Calculated properties

rock-salt MgO, Vac_{Mg}, charge +1, spin 3/2, about C2v symmetry, nucleus: O with 6 Mg at 2.07 to 2.15 Å, 2.95 Å from the atom with the most spin, mean of 4 alike by DD-PBE0 on HSE06 geometries (remark: HSE06, which gave the structure, may spread the hole too far) → ¹⁷O isotropic hyperfine coupling constant -0.66 MHz, axial component of the ¹⁷O hyperfine tensor, (A∥ − A_iso)/2 -1.38 MHz, quadrupolar coupling constant χ of oxygen-17 -0.64 MHz, spin density integrated over the atom's Voronoi cell 0.021 electrons